1. RbCuC2 (No. 131), substitutional Sr impurity at the Rb site, 1 in 8: HSE06 (remark: doubtful: it includes the strain energy of another functional's geometry) substitution energy -0.09 eV
2. Ti5Pd (Cmmm), W substituting for Ti (site 3 of 3), 5% W: PBEsol density of states within about 0.4 eV of the Fermi level 1.351 states/eV per atom
3. MgIn2 (No. 15), substitutional Cu impurity at the Mg site, 1 in 8: HSE06 density of states within about 0.4 eV of the Fermi level 0.357 states/eV per atom
4. TiNbGaC (No. 187): r2SCAN lattice constant a 3.084 Å, lattice constant c 13.54 Å
5. Y5HfP6 (C2/m), (010) surface, 5.9 Å film: r2SCAN work function 3.25 eV
6. YScCTe (No. 186), neutral C self-interstitial, 32-atom cell, from the pure elements: PBEsol defect formation energy 0.61 eV
7. SrCdNi6O8 (No. 200): PET-OMAD-S (machine-learned potential) volume 10.1 Å³/atom
8. Ta3Si5C8 (No. 156): PBEsol elastic constant C33 429.0 GPa, elastic constant C44 54.00 GPa, Poisson's ratio (Hill average) 0.297
9. TiWCu (100) surface (No. 129), 7.8 Å film: r2SCAN+D3(BJ) density of states within about 0.2 eV of the Fermi level 0.888 states/eV per atom
10. Ca2AgCu3Sn4 (P-4m2), neutral Cu-on-Sn antisite (site 1 of 3), 30-atom cell, from the pure elements: HSE06 (remark: doubtful: it includes the strain energy of another functional's geometry) defect formation energy 0.47 eV
11. VRuIrGa (F-43m), (110) surface, 8.5 Å film: PBEsol surface energy 2.06 J/m2
12. K2H2MnOF5 (No. 11), substitutional N impurity at the O site, 1 in 4: r2SCAN+rVV10 (remark: not the ground state) net spin moment of the cell 17 μB, largest spin moment on one atom 3.430 μB
13. 4H-Ge (10-11) surface, 7.6 Å film, hydrogen-capped: WC electron affinity 3.38 eV
14. MgRuGa (100) surface (No. 38), 10.5 Å film: r2SCAN+SOC (remark: doubtful: it includes the strain energy of another functional's geometry) surface energy 1.38 J/m2
15. CaPdRuGe2 (No. 119), neutral Ca-site vacancy, 25-atom cell, from the pure elements: SevenNet-0 (machine-learned potential) defect formation energy 3.01 eV
16. Y2Ni12P7 (No. 174), substitutional S impurity at the P site (3-fold site), 1 in 14: r2SCAN+rVV10 substitution energy 0.40 eV
17. TiNi3 (No. 194): MACE-MPA-0 (machine-learned potential) energy of mixing from Ti and Ni in the P63/mmc structure -462.9 meV/atom
18. ordered Ta1.75Nb0.25N (No. 156), neutral Nb-site vacancy, 48-atom cell, from the pure elements: PET-OMat-S (machine-learned potential) defect formation energy 2.10 eV
19. ordered Mg0.5Hg0.5Cu4P2 (No. 12): PBEsol (remark: doubtful: the cell and its end members may not have kept one structure) energy of mixing from MgCu4P2 and HgCu4P2 in the R-3m structure 25.59 meV/atom
20. YAgOSe (11-20) surface (No. 166), 3.9 Å film: LDA electron affinity 4.07 eV
21. ordered Ge0.75Si0.25 (No. 6), substitutional Sn impurity at the Ge site (site 3 of 12), 1 in 24: GFN1-xTB (tight binding) computed gap between filled and empty levels 0.024 eV
22. K3NiO2 (No. 92), neutral O-site vacancy, 24-atom cell: PBEsol net spin moment of the cell 4 μB, largest spin moment on one atom 0.743 μB
23. Zr4CoNi (I422), neutral Co-on-Ni antisite, 24-atom cell, from the pure elements: r2SCAN+rVV10 defect formation energy 0.41 eV
24. TaV2Ge6 (001) surface (No. 21), 13.2 Å film: r2SCAN mean distance to the nearest neighbour 2.578 Å, distance between the film's outermost nuclei 11.48 Å, shortest distance between two atoms 2.517 Å
25. Pt4Si (P4/nmm), (100) surface, 3.9 Å film: BLYP work function 4.80 eV
26. MgZn2S3 (I-4m2): r2SCAN lattice constant a 3.869 Å, lattice constant c 16.49 Å
27. C-type Gd2O3, substitutional Er impurity at the Gd site (site 2 of 2), 1 in 16: r2SCAN computed gap between filled and empty levels 3.219 eV
28. HfS (100) surface (No. 109), 11.8 Å film: HSE06 computed band gap 0.30 eV
29. Pt3Cu5 (No. 166), neutral Pt-site vacancy, 32-atom cell: r2SCAN density of states within about 0.4 eV of the Fermi level 0.498 states/eV per atom
30. Ti4RuPd (101) surface (No. 123), 5.8 Å film: MVS density of states within about 0.2 eV of the Fermi level 1.026 states/eV per atom
31. MgY2Au, thin film exposing the (110) face, about 8 Å thick: HSE06 work function 3.63 eV
32. V5Mo (No. 164), substitutional W impurity at the vanadium site (site 1 of 3), 1 in 30: MS-B86bl density of states within about 0.4 eV of the Fermi level 1.357 states/eV per atom